Simulation summary

- dissociative electron attachment to gas-phase SO(OH)₂ yielding O⁻ and S(OH)₂, parent molecule: sulfurous acid: ωB97M-V//ωB97X-D3(BJ) (remark: not checked against measurements) thermodynamic threshold energy at 0 K 3.45 eV
- the gas-phase ion-pair formation e⁻ + RuEt(CO) → RuEt⁻ + CO⁺ + e⁻: PBE0-D3(BJ)//ωB97X-D3(BJ) (remark: not checked against measurements) thermodynamic threshold energy at 0 K 15.82 eV
- gas-phase dissociative ionization e⁻ + Hf(OMe)4(AsH3) → Hf(OMe)3(AsH3)⁺ + OCH3 + 2 e⁻: ωB97M-V//ωB97X-D3(BJ) (remark: not checked against measurements) thermodynamic threshold energy at 0 K 9.58 eV
- gas-phase dissociative electron attachment e⁻ + InCl3(OMe2) → InCl3⁻ + Me2O: r2SCAN-D4//ωB97X-D3(BJ) (remark: not checked against measurements) thermodynamic threshold energy at 0 K -1.51 eV
- gas-phase ion-pair formation e⁻ + Hf(MeCp)(NMe2)2 → Hf(NMe2)2⁺ + MeCp⁻ + e⁻: B2GP-PLYP-D3(BJ)//ωB97X-D3(BJ) (remark: not checked against measurements) thermodynamic threshold energy at 0 K 8.34 eV
- the gas-phase dissociative ionization e⁻ + YOF → YO⁺ + F + 2 e⁻: r2SCAN-D4//ωB97X-D3(BJ) (remark: not checked against measurements) thermodynamic threshold energy at 0 K 12.03 eV
- gas-phase dissociative electron attachment e⁻ + InMe(NCO) → InMe⁻ + NCO: PBE0-D3(BJ)//ωB97X-D3(BJ) (remark: not checked against measurements) thermodynamic threshold energy at 0 K 2.43 eV
- gas-phase dissociative ionization e⁻ + SbMe2(SMe) → SbMe2 + SMe⁺ + 2 e⁻: PBE0-D3(BJ)//ωB97X-D3(BJ) (remark: not checked against measurements) thermodynamic threshold energy at 0 K 11.64 eV
- gas-phase dissociative ionization e⁻ + Ta(NtBu)(OH)2 → Ta(NtBu)(OH) + OH⁺ + 2 e⁻: r2SCAN-D4//ωB97X-D3(BJ) (remark: not checked against measurements) thermodynamic threshold energy at 0 K 18.55 eV
- gas-phase EI fragmentation pathway SiF₄ + e⁻ → SiF₃ + F⁺ + 2e⁻: PBE0-D3(BJ)//ωB97X-D3(BJ) (remark: not checked against measurements) thermodynamic threshold energy at 0 K 24.17 eV
- the gas-phase dissociative electron attachment e⁻ + InMeBr → InBr + CH3⁻: PBE0-D3(BJ)//ωB97X-D3(BJ) (remark: not checked against measurements) thermodynamic threshold energy at 0 K 0.72 eV
- dissociative attachment of a free electron to WOCl₄(C₂H₄) (gas phase, products WOCl₃(C₂H₄)⁻ and Cl): PBE0-D3(BJ)//ωB97X-D3(BJ) (remark: not checked against measurements) thermodynamic threshold energy at 0 K -0.63 eV